Simulation summary

ωB97X-D3(BJ) run on gaseous TeHEt, name: ethylhydridotellurium finished: charge on the Te atom from Hirshfeld population analysis (HPA) = 0.03 e, Hirshfeld charge on the terminal H atom bonded to the central Te = 0.00 e, Hirshfeld charge of the ethyl ligand = -0.03 e
BEEF-vdW on rev-vdW-DF2 geometries run on bare wurtzite ZnO(10-10), ordered monolayer of the thiol C8H18S (R-SH → RS* + H*, R = octyl, H* on a surface anion), 4.47 × 10¹⁴ molecules/cm², 3 per cell (remark: not checked against measurements) finished: reaction energy per molecule relative to the uncoated surface and gas-phase molecules (negative = favorable) = -2.05 eV